Calculated properties

* Ta2W5Mo5 (C2/m): r2SCAN density of states at the Fermi level 0.42 per eV per atom
* Sc2MgRh (Immm): r2SCAN density of states at the Fermi level 0.50 per eV per atom
* Y2Zn7In (P-4m2): r2SCAN density of states at the Fermi level 0.46 per eV per atom
* V9Cu (Cmmm): r2SCAN density of states at the Fermi level 1.29 per eV per atom
* ScRuGe (P-62m): r2SCAN density of states at the Fermi level 0.28 per eV per atom
* Sc2Ru5GaB2 (P4/mbm): r2SCAN density of states at the Fermi level 0.77 per eV per atom
* Ba2AgAu3In4 (P-4m2): r2SCAN density of states at the Fermi level 0.59 per eV per atom
* Cr2Pt9In (P4/mmm): r2SCAN density of states at the Fermi level 0.92 per eV per atom
* MoNi4Pd (F-43m): r2SCAN density of states at the Fermi level 0.79 per eV per atom
* Co6GeB2 (Immm): r2SCAN density of states at the Fermi level 0.69 per eV per atom
* SrAg2BS4 (I-42m): r2SCAN density of states at the Fermi level 0.38 per eV per atom
* Y2ScNi (Pnma): r2SCAN density of states at the Fermi level 1.11 per eV per atom